DFT results

formation of the MoF3Cl⁺/Cl⁻ ion pair in electron collisions with free MoF3Cl2 molecules; ωB97M-V//ωB97X-D3(BJ) (remark: not checked against measurements); reaction threshold energy from thermochemistry at 0 K 8.15 eV
the gas-phase dissociative ionization e⁻ + MoCl3(OtBu) → MoCl3 + OtBu⁺ (rearranged) + 2 e⁻; r²SCAN-D4//ωB97X-D3(BJ) (remark: not checked against measurements); reaction threshold energy from thermochemistry at 0 K 9.49 eV
gas-phase dissociative ionization e⁻ + SnMe3(dmp) → SnMe3⁺ + dmp + 2 e⁻, dmp: 3-dimethylaminopropyl; ωB97M-V//ωB97X-D3(BJ) (remark: not checked against measurements); reaction threshold energy from thermochemistry at 0 K 9.25 eV
gas-phase ion-pair formation e⁻ + MgMe(OH) → Mg(OH)⁺ + CH3⁻ + e⁻; PBE0-D3(BJ)//ωB97X-D3(BJ) (remark: not checked against measurements); reaction threshold energy from thermochemistry at 0 K 10.21 eV
dissociative electron capture by Ru(OH)3 in the gas phase giving Ru(OH)2 + OH⁻; B2GP-PLYP-D3(BJ)//ωB97X-D3(BJ) (remark: not checked against measurements); reaction threshold energy from thermochemistry at 0 K 1.30 eV
gas-phase ion-pair formation e⁻ + SiH2(OiPr) → SiH(OiPr)⁺ + H⁻ + e⁻; PBE0-D3(BJ)//ωB97X-D3(BJ) (remark: not checked against measurements); reaction threshold energy from thermochemistry at 0 K 9.84 eV
the gas-phase ion-pair formation e⁻ + SiF2(NH3) → SiF2⁻ + NH3⁺ + e⁻; B2GP-PLYP-D3(BJ)//ωB97X-D3(BJ) (remark: not checked against measurements); reaction threshold energy from thermochemistry at 0 K 10.42 eV
gas-phase dissociative electron attachment e⁻ + nBuNH2 → CH3CH2CH2CH2NH⁻ + H, parent molecule: butylamine; PBE0-D3(BJ)//ωB97X-D3(BJ) (remark: not checked against measurements); reaction threshold energy from thermochemistry at 0 K 3.57 eV